{"compound": "luzonite-type Ga0.75Al0.25As", "system": "Fe interstitial, an ordered alloy", "method": "r2SCAN", "shortest Fe–As separation, defect charge +2 [Å]": 2.48, "shortest Fe–Ga separation, defect charge +1 [Å]": 2.55, "shortest Fe–Ga separation, defect charge 0 [Å]": 2.49}